At the r²SCAN level, TiNiP (titanium nickel phosphide) in Pnma, #62 shows a G-modulus of 106 GPa, a Young's modulus of 271 GPa, a Poisson's coefficient ν of 0.28, a density of 6.19 g/cm^3, a bulk modulus of elasticity of 204 GPa and a universal elastic anisotropy (AU) of 0.08.
According to r²SCAN, Zr9Co2P4 (zirconium cobalt phosphide) in P4/mbm, #127 has a G-modulus of 86.3 GPa, a Young's modulus of 215 GPa, a Poisson's coefficient ν of 0.25, a density of 6.57 g/cm^3, a bulk modulus of elasticity of 143 GPa and a universal elastic anisotropy (AU) of 0.25.
At the r²SCAN level, intermetallic La4Au in I4/m, #87 shows a G-modulus of 14.7 GPa, a Young's modulus of 37.6 GPa, a Poisson's coefficient ν of 0.28, a density of 7.35 g/cm^3, a bulk modulus of elasticity of 28.2 GPa and a universal elastic anisotropy (AU) of 0.97.
At the r²SCAN level, BaFe2S3 in Pm shows a G-modulus of 19.9 GPa, a Young's modulus of 51.4 GPa, a Poisson's coefficient ν of 0.29, a density of 4.25 g/cm^3, a bulk modulus of elasticity of 38.1 GPa and a universal elastic anisotropy (AU) of 0.60.
At the r²SCAN level, intermetallic Ba7IrAu3 in Cm, #8 shows a G-modulus of 7.5 GPa, a Young's modulus of 20.2 GPa, a Poisson's coefficient ν of 0.34, a density of 6.56 g/cm^3, a bulk modulus of elasticity of 20.4 GPa and a universal elastic anisotropy (AU) of 0.84.
At the r²SCAN level, intermetallic Zr3NiRh2Al3 in P-62m, #189 shows a G-modulus of 62.0 GPa, a Young's modulus of 164 GPa, a Poisson's coefficient ν of 0.32, a density of 6.84 g/cm^3, a bulk modulus of elasticity of 156 GPa and a universal elastic anisotropy (AU) of 1.2.
According to r²SCAN, Nb2IrZn in Pmmm has a G-modulus of 86.9 GPa, a Young's modulus of 229 GPa, a Poisson's coefficient ν of 0.32, a density of 11.7 g/cm^3, a bulk modulus of elasticity of 208 GPa and a universal elastic anisotropy (AU) of 2.0.
According to r²SCAN, PrIrGe (praseodymium iridium germanide) in Pnma, #62 has a G-modulus of 50.3 GPa, a Young's modulus of 132 GPa, a Poisson's coefficient ν of 0.31, a density of 11.1 g/cm^3, a bulk modulus of elasticity of 115 GPa and a universal elastic anisotropy (AU) of 1.3.
At the r²SCAN+rVV10 level, Ag2GeHgS2Te2 in C2, #5 shows a G-modulus of 13.6 GPa, a Young's modulus of 36.8 GPa, a Poisson's coefficient ν of 0.35, a density of 6.34 g/cm^3, a bulk modulus of elasticity of 41.5 GPa and a universal elastic anisotropy (AU) of 0.96.
At the r²SCAN level, intermetallic TiNiPdAl in F-43m, #216 shows a G-modulus of 44.5 GPa, a Young's modulus of 123 GPa, a Poisson's coefficient ν of 0.38, a density of 7.21 g/cm^3, a bulk modulus of elasticity of 174 GPa and a universal elastic anisotropy (AU) of 1.8.
According to r²SCAN, intermetallic NbRuPt2 in P4/mmm, #123 has a G-modulus of 149 GPa, a Young's modulus of 380 GPa, a Poisson's coefficient ν of 0.28, a density of 16 g/cm^3, a bulk modulus of elasticity of 286 GPa and a universal elastic anisotropy (AU) of 0.29.
According to r²SCAN, intermetallic Hf3Zr in Imm2, #44 has a G-modulus of 56.6 GPa, a Young's modulus of 144 GPa, a Poisson's coefficient ν of 0.27, a density of 11.5 g/cm^3, a bulk modulus of elasticity of 107 GPa and a universal elastic anisotropy (AU) of 0.02.